DFT results

Calculations on a substitutional Se dopant in P (phosphorus) (space group #64) (1/24 substitution) with PBE+D3(BJ) yield a lattice constant a of 3.341 Å, a lattice parameter b of 10.25 Å, a cell length c of 4.070 Å, an average distance from the dopant site to its 3 nearest neighbors of 2.425 Å and a volume change per atom of -1.444 %.

With GGA-PBE, we obtain for a Fe-on-Ga substitution (next to 3 As and 1 P) in Ga6P3As2Sb (space group #156) (5.56% Fe doping) a lattice constant a of 4.008 Å, a cell length c of 19.86 Å, an average distance from the dopant site to its 4 nearest neighbors of 2.374 Å and a volume change per atom of -0.971 %.